Within r2SCAN+rVV10, a rearranged form of bare C54-TiSi2(001), after adsorbing 15.3 F per nm² (1.57 nm² cell) (remark: a rebuilt layer, which a real surface needn't reach; from a provisional projection) is found to have an average ICOHP of intact back bonds to Si and Ti before modification, for surface Ti that bonds to 3 added F of -1.92 eV and a mean back-bond ICOHP after the modification step for surface titanium bearing 3 added F (intact bonds to silicon and titanium only) of -2.17 eV.